Simulation summary

According to r2SCAN, Sr₃IO₇ (space group #8) has a hole mass (at 5° from the normal to the bc plane) of 7.2 m_e, a hole mass (along b) of 9.5 m_e and a hole mass (at 5° from c) of 18 m_e.